At the PBE level, rhombohedral HfCrNO (space group R3m) (on the lattice of HfTiNO) shows a density of states within about 0.2 eV of the Fermi level of 0.535 states/eV per atom, a mean Fermi velocity of 2.778 10⁵ m/s, a spin polarisation near the Fermi level of 5.36 % and a largest spin moment on one atom of 2.131 μB. According to PBE, Mo2Ir (space group Fm-3m) (on the lattice of Mo2Co) has a density of states within about 0.2 eV of the Fermi level of 0.817 states/eV per atom and a mean Fermi velocity of 4.470 10⁵ m/s. According to rev-vdW-DF2, orthorhombic VWMoSi6 (space group Fmm2) has a density of states within about 0.2 eV of the Fermi level of 0.336 states/eV per atom. According to PBE, hexagonal ScTi6Mo (space group P-6m2) has a density of states within about 0.2 eV of the Fermi level of 1.368 states/eV per atom. According to AM05, cubic dimagnesium stannide (remark: doubtful) has a density of states within about 0.2 eV of the Fermi level of 0.091 states/eV per atom. According to optB88-vdW, tetragonal AgIn (space group P4/mmm) (started as Cmmm) has a density of states within about 0.2 eV of the Fermi level of 0.351 states/eV per atom, a mean Fermi velocity of 12.99 10⁵ m/s and an energy relative to the P4/mmm structure of 0.24 meV/atom. At the PBE+D3(BJ) level, orthorhombic ScB3N4 (space group Pmm2) shows a density of states within about 0.2 eV of the Fermi level of 0.120 states/eV per atom. At the r2SCAN level, MnP-type FeAs (space group Pnma) (-1.2% biaxial strain in the (010) plane) (remark: doubtful) shows a density of states within about 0.2 eV of the Fermi level of 0.109 states/eV per atom. According to rev-vdW-DF2, orthorhombic GeSn2C2 (space group Imm2) (at 1 GPa) (remark: doubtful: the average over energy may be far from the value at the Fermi level itself, and can even change the other way) has a density of states within about 0.2 eV of the Fermi level of 0.302 states/eV per atom. At the LDA (VWN) level, MnGaSe2Br (space group P2/m) (remark: not the ground state) shows a density of states within about 0.2 eV of the Fermi level of 0.282 states/eV per atom, a spin polarisation near the Fermi level of 18.40 % and a largest spin moment on one atom of 4.026 μB. At the AM05 level, rhombohedral Hf2VWMn4 (space group R-3m) shows a density of states within about 0.2 eV of the Fermi level of 0.656 states/eV per atom and a largest spin moment on one atom of 0.004 μB. At the optB88-vdW level, tetragonal BeFeNi2 (space group P4/mmm) (+1.5% biaxial strain in the (001) plane) shows a density of states within about 0.2 eV of the Fermi level of 0.548 states/eV per atom, a spin polarisation near the Fermi level of -23.40 % and a largest spin moment on one atom of 2.674 μB. According to PBEsol+SOC, orthorhombic NbAg (space group Cmmm) (on the lattice of MoAg) has a density of states within about 0.2 eV of the Fermi level of 0.689 states/eV per atom. According to r2SCAN+D3(BJ), CuSnO2 (space group P4mm) (at 2 GPa) has a density of states within about 0.2 eV of the Fermi level of 0.383 states/eV per atom and a mean Fermi velocity of 3.897 10⁵ m/s. According to optB86b-vdW, NaCl-type argentous fluoride (remark: doubtful) has a density of states within about 0.2 eV of the Fermi level of 0.179 states/eV per atom. At the LDA level, tetragonal SrFe2PbO6 (space group P4/mmm) (at 8 GPa) (remark: doubtful) shows a density of states within about 0.2 eV of the Fermi level of 0.377 states/eV per atom.